Computed values

crystal  symmetry  method  calculated band gap [eV]  measured
KBOS  Ima2, no. 46  r2SCAN+rVV10  3.13  -
Li3ZnInSi2  P63mc, no. 186  r2SCAN+rVV10  0.00  -
half-Heusler HfCoBi  F-43m, no. 216  HSE06  1.22  -
clinopyroxene NaTiSi2O6  -  HSE06  2.80  -
thoreaulite (SnTa2O6)  -  HSE06  3.06  -
NaBrF2  R-3m  HSE06  3.07  -
TaWOs  P4mm  r²SCAN  0.00  -
Fe9Co17Si6  Fm-3m, no. 225  r²SCAN  0.00  -
Sr2CrN3  P-1  HSE06  1.95  -
Zn2Sn2SbP3  R3m, no. 160  HSE06  0.00  -
CuTaS2  Pnma  HSE06  0.22  -
Ir2SbAsTe2  P21, no. 4  HSE06  1.28  -
Cs2SiF6  Fm-3m, no. 225  r²SCAN  8.07  -
Cu2MgO2  P41212, no. 92  HSE06  2.25  -
NaAsTeSe  Cc, no. 9  HSE06  0.94  -
Rb2SrCr2O8  R-3m  HSE06  4.37  -
Tl2SiS3  C2/m, no. 12  r2SCANh  2.79  Tl2SiS3 (P-1): band gap 2.6 eV
Lu2USc2Pt5  Cmcm, no. 63  r²SCAN  0.00  -
RbLuF4  P4/mmm  HSE06  7.84  -
Li2V4O9  P4/n, no. 85  r2SCAN+U+rVV10  2.40  -
BaPtTe2  Cmcm, no. 63  HSE06  0.76  -
AgSc2AsTe2  P-3m1, no. 164  r²SCAN  0.00  -
FrAu3S2  C2, no. 5  HSEsol  3.58  -
Rb3MoI3Br3  R3c, no. 161  HSE06  3.49  -